Simulation summary

When water attack on SiCl₃-Cl with Si–Cl bond rupture in aqueous media (3 further explicit waters, in pure water, associative path) is calculated with LC-ωPBE-D3(BJ)/SMD//B3LYP-D4 (remark: this method missed its lab check), the Gibbs free energy barrier at 25 °C (largest rise from the reactants or any preceding minimum) is 50.9 kJ/mol and the log10 of the Eyring rate constant per bond (s⁻¹) in pure water at 25 °C is 3.9.

We ran r2SCAN-D4//ωB97X-D3(BJ) on the gas-phase ion-pair formation e⁻ + LaMe2(OH) → LaMe(OH)⁺ + CH3⁻ + e⁻ (remark: not checked against measurements) and found that its thermochemical threshold at 0 K is 7.62 eV.

We ran HSE06 on W on Zr's site in monoclinic ZrO2 in P21/c (net spin 2 μB at charge 0 and 3 μB at charge -1) (remark: the host also self-traps holes; from an extrapolated curve; such barriers missed their lab check, and real ones can be far lower) and found that its Marcus activation energy for hole capture by the defect in charge state -1 is 2.44 eV.

When polar Pca2₁ HfO₂ containing Sc on 6.25% of cation sites together with compensating O-site vacancies on 1.56% of O sites ((001) film at -3% biaxial strain, one quasi-random Hf30Sc2O63 cell, lowest unconstrained path found for polarization reversal in 32 formula units) is calculated with PBEsol (remark: not checked against measurements; the path passes a structure below both polar states), the energy barrier for polarization reversal is 24.2 meV per formula unit.

We ran r2SCAN ΔSCF on r2SCAN+rVV10 geometries on a Cl atom (in Cl2HSi; bonded to Si) of reacted SiHCl3 (split into Cl2HSi (on O and Zn) and Cl (on Ga)) on clean amorphous InGaZnO₄ surface (coverage 0.86 per nm²) (remark: not checked against measurements; one small patch, and a learned potential made the glass; other products may be lower) and found that its Cl 2p3/2 binding energy shift relative to Cl bonded to Si in gas-phase SiHCl₃ is -0.75 eV, its initial-state component of the Cl 2p3/2 binding energy shift with respect to Cl bound to Si in gaseous SiHCl₃ is 0.29 eV and its final-state relaxation contribution to the Cl 2p3/2 chemical shift from chlorine bonded to silicon in the free SiHCl₃ molecule is -1.04 eV.

When a substitutional Bi impurity at the Si site in α-Si₃N₄ in P31c (on the 6c site with 4 N neighbours at a mean 1.74 Å, with the pure elements as reservoirs) is calculated with r2SCAN with HSE06 band edges (remark: not converged with the cell's size; not checked against measurements), the defect formation energy E^f for a mid-gap Fermi level is 7.25 eV and the defect charge state q (E_F at midgap) is -1 e.

We ran r2SCAN+rVV10 on the 180° domain wall on (11-20) in wurtzite Zn0.833Ca0.167O (the armchair inversion boundary, one random arrangement of 240 sites) (remark: not checked against measurements) and found that its DW energy is 176 mJ/m² and its average activation energy per unit wall area for moving a flat domain wall by one step is 111 mJ/m².

We ran RPBE//r2SCAN+rVV10 on the etch step *RhBr + *Br → RhBr2(g) (the Rh is an adatom, and takes Br from the terrace) on Rh(111) with a terrace Br density of 1.0 per nm² (0.99 nm² cell) (remark: not checked against measurements; its electronic state is in doubt; r2SCAN+rVV10's magnetism here may be an artefact) and found that its reaction energy with the adsorbed products as the final state is -0.23 eV.

When an O atom (bonded to 2 In, 1 Ga and 1 Zn; 3.89 Å from the defect) at interstitial H (charge -1; as H on metal; nearest metals Zn at 1.6 Å, In at 2.1 Å, Zn at 2.6 Å, Zn at 2.7 Å and Zn at 3.1 Å) in amorphous oxide with a metal composition of In:Ga:Zn = 3:1:2 is calculated with r2SCAN (remark: such values missed their lab check; a learned potential made the glass; usually not the lowest form at this charge; the sign means little, as η is near 1), the C_Q (e²qQ/h) of ¹⁷O is 2.73 MHz and the asymmetry η_Q of the quadrupole coupling tensor is 0.92.

When the reaction MoCl5 → MoCl4* + Cl* on Ta(110) (clean surface) (1.23 nm² cell, gas at 10 Pa) is calculated with transition-state theory on r2SCAN+rVV10 (remark: this method missed its lab check on sticking probabilities; a lower, reacted state exists; no saddle was found; the path is probably at a poor site), the log₁₀ of the forward reaction rate per surface site (s⁻¹) at 250 °C, back reaction ignored is 4.1.

We ran LC-ωPBE-D3(BJ)/SMD//B3LYP-D4 with no outer waters on the aqueous conversion of [BiCl3(H2O)3] (octahedral, singlet) to [BiCl3(H2O)2] (square pyramidal, singlet) (balanced by liquid water) (remark: not checked against measurements) and found that its ΔG⦵ at 25 °C is -12.9 kJ/mol.

We ran LC-ωPBE-D3(BJ)/SMD//B3LYP-D4 on HF/AcOH-induced Si–O scission in Si(OSiH₃)(OH)₂-OSiH₃ (a cluster mimicking SiO₂) in aqueous medium (3 further explicit waters, etchant at 1 mol/L, its parts already together, associative path) (remark: this method missed its lab check; in ωB97M-V/SMD it lies below a neighboring minimum, so is no barrier from that side) and found that its Gibbs energy ΔG of transition state 2 (transfer of hydrogen) relative to the infinitely separated reactants at 25 °C is 36.9 kJ/mol and its Gibbs free energy change from the isolated reactants to transition state 3 (silicon–oxygen bond scission) at 25 °C is 39.0 kJ/mol.

We ran PBEsol + transition-state theory with r2SCAN vibrations on the Cu self-interstitial in Al₃Cu₂ in P3̄m1 (remark: the same calculation in r2SCAN missed its lab check on diffusion in compounds) and found that its log₁₀(D_d / cm² s⁻¹) of the defect itself at 300 °C, perpendicular to the c axis is -11.5.

When thermal ALD of IrSi on Si-terminated IrSi(011) (axes b < a < c) from IrF6, then Si2Cl6, then H2 (doses: 10 Pa for 2 s then 100 Pa for 10 s then 100 Pa for 10 s, with 5 s purges) is calculated with a mean-field microkinetic model on optB88-vdW//rev-vdW-DF2 (worse than guessing on published processes) (remark: this model missed its lab check; saturation is unsure, as dense layers rebuild the surface; self-limited growth, off the film's composition), the net Ir growth per cycle at 300 °C is 1.3 atoms/nm², the net Si growth per cycle at 300 °C is 0.00 atoms/nm², the net Ir growth per cycle at 400 °C is 1.3 atoms/nm² and the net Si growth per cycle at 400 °C is 0.00 atoms/nm².

When a (112̄0) slab in vacuum with 12 cation layers cleaved from bulk wurtzite AlN (space group P6_3mc) (bare) is calculated with one-shot HSE06 on r2SCAN+rVV10 orbitals and geometries (remark: not checked against measurements), the E_surf (mean of both faces) is 2.5 J/m² and the formation energy E_f with respect to bulk wurtzite (P63mc) is 340.5 meV per cation.

We ran LC-ωPBE-D3(BJ)/SMD//B3LYP-D4 on the aqueous cleavage of the Si-O bond of Si(OH)3-OAl(OH)3⁻ (a cluster model of a silicate of Al) by OH⁻ (3 further explicit waters, etchant at 1 mol/L, associative path) (remark: this method missed its lab check; continuum solvation is poor at so high a charge; the metal has fewer neighbors than in many solids, so may react far more easily than its film; the metal may hold too few waters; forms with a further bridge, which can be much lower, were left out) and found that its Gibbs free energy barrier at 25 °C (largest rise from the reactants or any preceding minimum) is 81.7 kJ/mol and its log10 k (Eyring, per bond, k in s⁻¹, 25 °C, 1 M etchant) is -1.5.